wurtzite aluminum nitride (P6_3mc, hexagonal), defect pair of a N interstitial and a Ge substitutional on Al (N(i)–Ge(Al)), charge -1, spin 1/2, about Cs symmetry, nucleus: N with 4 Al at 1.87 to 1.90 Å, 3.24 Å from the atom with the most spin by DD-PBE0 on HSE06 geometries (remark: this charge is never the stable one) -> isotropic part of the nitrogen-14 hyperfine tensor 9.72 MHz, ¹⁴N dipolar HFCC A_dip (A∥ = A_iso + 2A_dip) 1.13 MHz, e²Qq/h (¹⁴N) -0.17 MHz, atomic spin population (Voronoi partitioning) 0.028 electrons
cubic boron nitride, defect pair of the N vacancy and a C substitutional on N (V(N)–C(N)), charge -1, spin 1/2, about Cs symmetry, nucleus: N with 4 B at 1.53 to 1.58 Å, 4.01 Å from the atom with the most spin, mean of 2 alike by DD-PBE0 on HSE06 geometries -> isotropic part of the nitrogen-14 hyperfine tensor 9.59 MHz, ¹⁴N dipolar HFCC A_dip (A∥ = A_iso + 2A_dip) 1.04 MHz, e²Qq/h (¹⁴N) 0.33 MHz, atomic spin population (Voronoi partitioning) 0.019 electrons
wurtzite gallium(III) nitride (P6_3mc, hexagonal), defect pair of a Ga interstitial and a Cd substitutional on Ga (Ga(i)–Cd(Ga)), charge +1, spin 1/2, about Cs symmetry, nucleus: N with 4 Ga at 1.93 to 1.99 Å, 1.93 Å from the atom with the most spin by r2SCAN on HSE06 geometries (remark: this charge is never the stable one; in a test radical the isotropic part was over 25% off the all-electron value) -> isotropic part of the nitrogen-14 hyperfine tensor 29.3 MHz, ¹⁴N dipolar HFCC A_dip (A∥ = A_iso + 2A_dip) 4.14 MHz